{"compound": "coincidence interface of Si-terminated CoSi2(111) with bcc Ta(110)", "system": "5:8 surface unit cells, twist angle 24.7°, in-plane strain in Ta of 0.5% and -1.5%", "method": "r2SCAN+rVV10", "remark": "not checked against measurements; an idealized interface", "W_cl inside CoSi₂ (interfacial CoSi₂ layer stays attached) [J/m²]": 3.54}
{"compound": "coincidence interface of Si-terminated CoSi2(111) with Ta-terminated WC-type TaN(0001)", "system": "periodic interface cell with 7:12 surface cells, 10.9° between the lattices, TaN strain -2.2% × -2.2%", "method": "RPBE", "remark": "not checked against measurements; an idealized interface", "W_cl inside CoSi₂ (interfacial CoSi₂ layer stays attached) [J/m²]": 2.29}